Computed values

[r2SCAN+rVV10] α-CsPbI₃: magnetic moment per atom = 0.00 μB per atom
[r2SCAN+rVV10] Pb₂(CO₃)F₂ (space group No. 5): average volume per atom = 14.6 Å^3/atom
[r2SCAN] KScOsO6 (space group F-43m): formation energy per atom = -1.92 eV per atom
[r2SCAN] Zr5Sb3P (space group P63/mcm): formation energy per atom = -1.01 eV per atom
[r2SCAN+rVV10] K₂HfSe₃ (space group No. 148): calculated band gap = 2.27 eV
[r2SCAN] orthorhombic LaTaO₄: mass density = 7.76 g/cm3, formation energy ΔEcp relative to the most competing phases = -49 meV/atom, cohesive energy Ec = 7.39 eV per atom
[r2SCAN] CsSbF₆ (space group No. 148): high-frequency dielectric constant = 2.10
[r2SCAN] GaSi2P (space group Pmm2): average volume per atom = 20.2 Å^3/atom
[r2SCAN+rVV10, with polar phonons by Feynman's polaron] ZnB₂Se₄ (space group No. 82): Fröhlich polaron mass for electrons = 0.288 m0
[r2SCAN] CsBa4Nb3O12 (space group R-3m): mass density = 5.21 g/cm3, cohesive energy Ec = 6.15 eV per atom
[PBEsol] Li2PdGa (space group F-43m): electrical resistivity at 300 K = 8.4 micro-ohm cm
[HSE06] orthorhombic KSCN: calculated direct gap Eg^dir = 5.35 eV